Computed values

At the ωB97M-V//r2SCAN+rVV10 level, the reaction Ru(tmm)(CO)3 → Ru(tmm)(CO)2* + CO (Ru(tmm)(CO)3 = tricarbonyl(trimethylenemethane)ruthenium) at a full inhibitor layer of trimethoxy(propyl)silane (bound by Si(nPr)(OMe)3 + H* → SiC5H13O2* + CH4O; 2.3 per nm²), less one molecule per cell, on hydroxylated monoclinic ZrO2(-111), with 4.5 bridging OH per nm² (1.33 nm² cell) (remark: not checked against measurements) shows a transition-state energy relative to the separated reactants of 0.55 eV, an activation energy from the adsorbed state of 1.75 eV, an E_TS(inhibited) − E_TS(uninhibited), each at its best site of -0.14 eV, a reaction energy to the adsorbed products, relative to the separated reactants of 0.47 eV and a reaction energy to the fully separated products, referenced to the separated reactants of 0.47 eV.
According to optB88-vdW//r2SCAN+rVV10, the reaction TiCl4 → TiCl3* + Cl* at a full inhibitor layer of acetylacetone (enol) (bound by Hacac → C5H7O2* + ½ H2; 3.4 per nm²) on bare TiN(100) (1.78 nm² cell) (remark: not checked against measurements) has a transition-state energy relative to the separated reactants of 0.56 eV, an E_TS(inhibited) − E_TS(uninhibited), each at its best site of 3.37 eV and a reaction energy to the adsorbed products, relative to the separated reactants of -0.17 eV.
According to optB88-vdW//r2SCAN+rVV10, the reaction Hf(OtBu)4 → Hf(OtBu)3* + OtBu* (Hf(OtBu)4 = tetrakis(tert-butoxo)hafnium) at a full inhibitor layer of ethanol (bound by EtOH → C2H5O* + ½ H2; 5.7 per nm²) on clean Ru(0001) surface (1.57 nm² supercell) (remark: not checked against measurements; from a constrained structure, not a true saddle; the inhibitors move aside, over an unknown barrier) has a transition-state energy relative to the separated reactants of 2.74 eV, an activation energy from the adsorbed state of 3.89 eV and an E_TS(inhibited) − E_TS(uninhibited), each at its best site of 4.67 eV.
At the rev-vdW-DF2//r2SCAN+rVV10 level, the reaction O-H* + HfCl4 → O-HfCl3* + HCl at a full inhibitor layer of bis(dimethylamino)dimethylsilane (bound by SiMe2(NMe2)2 + H* → SiC4H12N* + C2H7N; 2.1 per nm²) on amorphous SiO₂ surface bearing 4.1 OH groups per nm² (1.45 nm² supercell) (remark: not checked against measurements; one patch of a glass that a learned potential made; the slab has a lower form; the top may be a constrained point on the way into the layer) shows a transition-state energy relative to the separated reactants of -0.32 eV and an E_TS(inhibited) − E_TS(uninhibited), each at its best site of 0.15 eV.
According to r2SCAN+rVV10, the reaction [CH3S]* + MoO2Cl2 → Cl* + [CH3S]MoO2Cl at a full inhibitor layer of methanethiol (bound by MeSH + OH* → CH3S* + H2O; 4.5 per nm²), less one molecule per cell, on amorphous Al₂O₃ surface bearing 7.2 OH groups per nm² (1.11 nm² supercell) (remark: not checked against measurements; one patch of a glass that a learned potential made; the slab has a lower form) has a transition-state energy relative to the separated reactants of -0.39 eV, an activation energy from the adsorbed state of 0.98 eV, a reaction energy to the adsorbed products, relative to the separated reactants of -1.14 eV and a reaction energy to the fully separated products, referenced to the separated reactants of -0.33 eV.
At the rev-vdW-DF2//r2SCAN+rVV10 level, the reaction [C2H5O]* + MoO2Cl2 → Cl* + [C2H5O]MoO2Cl at a full inhibitor layer of ethanol (bound by EtOH → C2H5O* + ½ H2; 4.7 per nm²) on clean Cu(111) surface (1.48 nm² supercell) (remark: not checked against measurements; a higher saddle may lie on the way) shows a transition-state energy relative to the separated reactants of -0.76 eV and an activation energy from the adsorbed state of 0.62 eV.
According to rev-vdW-DF2//r2SCAN+rVV10, the reaction [C5H4N]* + Ru(EtCp)2 → EtCp* + [C5H4N]Ru(EtCp)* (Ru(EtCp)2 = bis(ethylcyclopentadienyl)ruthenium) at a full inhibitor layer of pyridine (bound by pyridine → C5H4N* + ½ H2; 4.6 per nm²), less one molecule per cell, on clean Mo(110) surface (1.54 nm² supercell) (remark: not checked against measurements; from a constrained structure, not a true saddle) has a transition-state energy relative to the separated reactants of 3.04 eV and an activation energy from the adsorbed state of 3.84 eV.
According to rev-vdW-DF2//r2SCAN+rVV10, the reaction Mo(NtBu)2(NMe2)2 → Mo(NtBu)(NMe2)2* + NtBu* (Mo(NtBu)2(NMe2)2 = bis(tert-butylimido)bis(dimethylamido)molybdenum) at a full inhibitor layer of pyridine (bound by pyridine → C5H4N* + ½ H2; 4.7 per nm²) on clean W(110) surface (1.48 nm² supercell) (remark: not checked against measurements; a surface atom is drawn up, over an unknown barrier; from a constrained structure, not a true saddle) has a transition-state energy relative to the separated reactants of 5.58 eV, an activation energy from the adsorbed state of 6.20 eV and an E_TS(inhibited) − E_TS(uninhibited), each at its best site of 10.03 eV.
According to optB88-vdW//r2SCAN+rVV10, the reaction [C5HF6O2]* + Hf(NMe2)4 → NMe2* + [C5HF6O2]Hf(NMe2)3 (Hf(NMe2)4 = tetrakis(dimethylamido)hafnium) at a full inhibitor layer of hexafluoroacetylacetone (enol) (bound by Hhfac + NH2* → C5HO2F6* + NH3; 1.7 per nm²) on amorphous Si₃N₄ with 4.3 NH₂ and 4.3 NH per 100 Å² of surface (1.16 nm² supercell) (remark: not checked against measurements; its edge-sharing tetrahedra may be unusually reactive; one patch of a glass that a learned potential made; the slab has a lower form) has a transition-state energy relative to the separated reactants of 1.11 eV, an activation energy from the adsorbed state of 2.10 eV, a reaction energy to the adsorbed products, relative to the separated reactants of -2.25 eV and a reaction energy to the fully separated products, referenced to the separated reactants of -0.78 eV.
According to r2SCAN+rVV10, the ligand transfer F* + TiCl4 → Cl* + TiFCl3, which hands Cl to a top Zn atom (originally bonded to 4 F and 1 O) on fluorinated wurtzite ZnO(10-10), with 11.9 F per nm² (1.34 nm² cell) (remark: this method missed its lab check on barriers; a higher saddle may lie on the way; a lower path may exist; the barrier may be largely the molecule's release from another site; the saddle covers only part of the step; the surface is metastable, as it has a lower form) has a transition-state energy relative to the separated reactants of -0.73 eV and an energy barrier of the back reaction from an intermediate of 0.97 eV.
At the optB88-vdW//r2SCAN+rVV10 level, the reaction HfCl4 → HfCl3* + Cl* at a full inhibitor layer of iodoethane (bound by EtI → C2H5* + I*; 1.7 per nm²) on amorphous HfO₂ surface bearing 6.7 OH groups per nm² (1.19 nm² supercell) (remark: not checked against measurements; one patch of a glass that a learned potential made) shows a transition-state energy relative to the separated reactants of -0.70 eV, an activation energy from the adsorbed state of 0.95 eV, an E_TS(inhibited) − E_TS(uninhibited), each at its best site of 1.30 eV and a reaction energy to the adsorbed products, relative to the separated reactants of -1.18 eV.
At the r2SCAN+rVV10 level, the reaction As-As + H2O → As-OH + H-As of one molecule with one As-As bond in amorphous As2Se3 (at one 2.48 Å bond picked as typical, with the attacked As bonded to 2 Se and 1 As, and the leaving As to 2 Se and 1 As at angles of 87° and 88° to the bond) (remark: barely checked against measurements; a learned potential made the glass; other bonds change too; probably about 0.2 eV too low, to judge by coupled cluster on molecules) shows a ΔE‡ (relative to the separated gas molecule and glass) of 1.73 eV and a ΔE‡ relative to the molecule's lowest minimum beside the bond of 2.20 eV.